Calculated properties

crystal	symmetry	method	result
Li3Se4	P-6m2, no. 187	r2SCAN+D4	energy of formation -0.82 eV per atom
Y2Zr2N3	C2/m, no. 12	r2SCAN meta-GGA	volume 15.5 Å³ per atom
FeGaAl2O6	R3, no. 146	r2SCAN+U	largest atomic moment 3.94 μB; magnetisation 0.00 T; lead of parallel spins over the best other order -1 meV per magnetic atom
Ta3W2MoN4	Amm2, no. 38	r2SCAN meta-GGA	density 15.18 g/cm³; energy above competing phases 127 meV/atom; cohesive energy 7.26 eV/atom; states at Fermi level 0.27 per eV per atom